Formula; System; Method; Remark; Gallium-71 quadrupolar coupling C_Q [MHz]; Electric field gradient asymmetry parameter
amorphous InGaZnO4 (a-InGaZnO4); "Ga atom (bonded to 4 O; 3.67 Å from the defect) at an O vacancy (charge 0; the missing O was bonded to 1 In and 3 Zn; nearest metals Zn at 1.6 Å, Zn at 1.8 Å, In at 1.9 Å, Zn at 2.5 Å and Ga at 3.3 Å)"; r2SCAN; "such values missed their lab check; a learned potential made the glass"; 12.8; 0.25